First-principles data

Task: estimate the optB88-vdW//rev-vdW-DF2 result for the reaction MoHCp(CO)3* → MoCp(CO)3* + H* on Mo(110) precovered with 9.1 NH per nm² (1.75 nm² cell) (remark: the same calculation in rev-vdW-DF2 missed its lab check on clean surfaces' barriers; the layer has a lower arrangement that the search missed; no saddle was found on the path).
Answer: energy of the proposed path's top relative to the gas-phase reactant -3.67 eV and energy of the proposed path's top less that on the clean surface, both relative to the gas 1.55 eV

Task: estimate the r²SCAN+rVV10//rev-vdW-DF2 result for IrCl(CO)3* → Ir(CO)3* + Cl* on Ir(111) precovered with 5.8 CH3/nm² (1.03 nm² cell) (remark: the same calculation in rev-vdW-DF2 missed its lab check on clean surfaces' barriers; no saddle, as the path falls straight to the products).
Answer: energy of the proposed path's top relative to the gas-phase reactant -2.76 eV

Task: estimate the r²SCAN+rVV10//rev-vdW-DF2 result for O3* → O2* + O* on Ru(10-15) at a TMM precoverage of 2.2 nm⁻² (1.35 nm² cell, tmm: trimethylenemethane) (remark: the same calculation in rev-vdW-DF2 missed its lab check on clean surfaces' barriers; the layer has a lower arrangement that the search missed; the layer rearranges into a higher form than its reference, and a lower one may exist; the search may have missed a lower arrangement of the layer; the barrier may be far too high, as the top wasn't joined to the reactant; any barrier to entering the layer is left out; no saddle, as the path falls straight to the products; further bonds break past the saddle).
Answer: energy of the proposed path's top relative to the gas-phase reactant -4.01 eV

Q: What does rev-vdW-DF2 give for the reaction Al(CH3CH(CH2)CH3)3* → Al(CH3CH(CH2)CH3)2* + CH3CH(CH2)CH3* on Al/Sc-terminated Al3Sc(111) precovered with 15.3 Al per nm² (2.03 nm² cell) (remark: this method missed its lab check on clean surfaces' barriers; the surface itself rearranges; the layer rearranges into a higher form than its reference, and a lower one may exist; no saddle, as the path falls straight to the products; the top lies below the separated reactants or products)?
A: The energy of the proposed path's top relative to the gas-phase reactant is -1.34 eV.

Task: estimate the RPBE//rev-vdW-DF2 result for the reaction Rh(CH2CHCH2)3* → Rh(CH2CHCH2)2* + CH2CHCH2* on Rh(211) precovered with 2.2 CH2CHCH2 per nm² (1.78 nm² cell) (remark: no saddle, as the path falls straight to the products).
Answer: energy of the proposed path's top relative to the gas-phase reactant 1.95 eV

Task: estimate the r²SCAN+rVV10//rev-vdW-DF2 result for the elementary step Si2H6* → 2 SiH3* on a NiSi2(111) slab with Si termination and 5.2 CH2CHCH2/nm² precoverage (1.15 nm² cell) (remark: the same calculation in rev-vdW-DF2 missed its lab check on clean surfaces' barriers; the layer has a lower arrangement that the search missed; the surface itself rearranges; counts from the reactant's rearranged layer; the search may have missed a lower arrangement of the layer; no saddle, and the path may rise further).
Answer: energy of the proposed path's top relative to the gas-phase reactant 2.52 eV

Task: estimate the optB88-vdW//rev-vdW-DF2 result for the surface reaction Si2H6* → SiH3SiH2* + H* on silicon-terminated NbSi2(10-12) precovered with 7.8 CH3O/nm² (1.53 nm² cell) (remark: the same calculation in rev-vdW-DF2 missed its lab check on clean surfaces' barriers; the surface itself rearranges; the barrier may be far too high, as the top wasn't joined to the reactant; no saddle, as the path falls straight to the products).
Answer: energy of the proposed path's top relative to the gas-phase reactant 0.91 eV